LAK predicts that the point defect Sc_{Zr} in ZrNbV4 in No. 216 (1 out of 4) has a density of states within about 0.4 eV of the Fermi level of 1.740 states/eV per atom.